We ran r2SCAN meta-GGA on NbCoRhIn (space group F-43m) and found that its net magnetic moment μ is 0.5 Bohr magnetons per atom.
When AgZnFeF6 (space group P-31c) is calculated with r²SCAN+U, the net magnetic moment μ is 0.0 Bohr magnetons per atom.